| formula | space group | case | theory | calculated widest gap in the density of states around E_F [eV] | calculated occupied-unoccupied gap [eV] |
|---|---|---|---|---|---|
| CsSbP₂O₈ | P-3 | - | PBE0 | 5.937 | 5.937 |
| RbAu₃Se₂ | P-3m1 | Sb atom occupying a Se lattice site, 8.33% Sb | r²SCAN | 1.231 | 0.000 |